Calculated properties

Calculations on the etch step (*O)3SiH + HF(g) + H2O(g) → (*O)2SiHF + *OH + H2O(g) (HF breaking the Si-O back bond, with H2O as the proton's relay) on SiO<sub>2</sub>(101) surface in the α-cristobalite phase with a silanol number of 4.9 OH/nm² (single silanols) (periodic slab with a lateral area of 1.63 nm²) with rev-vdW-DF2//r²SCAN+rVV10 (remark: r2SCAN+rVV10 missed its lab check on barriers; a better way to the gas may need less) yield a ΔE<sub>overall</sub> (maximum of later-state minus earlier-state energy, incl. desorption) of 1.41 eV.
Calculations on the reaction F* + SiF3* → SiF4 (ligand's removal by a reducing agent's fragment; following SiF4 → SiF3* + F*; the grafted Si is bonded to three Ru of the surface) on adsorbate-free Ru(0001) (1.01 nm² slab cell) with r²SCAN+rVV10 (remark: not checked against measurements; a higher saddle may lie on the way) yield a ΔE‡_overall, largest rise from any state to a subsequent one, desorption step included of 0.46 eV.
With r²SCAN+rVV10, we obtain for the reaction O-H* + Hf(NMe2)4 → O-Hf(NMe2)3* + HNMe2 (first ligand exchange) on hydroxylated HfO<sub>2</sub> (monoclinic) (001), 7.6 bridging OH/nm^2 (1.06 nm² slab cell) (remark: this method missed its lab check on barriers; a barrierless path may exist; a lower path may exist) a ΔE‡_overall, largest rise from any state to a subsequent one, desorption step included of 0.30 eV.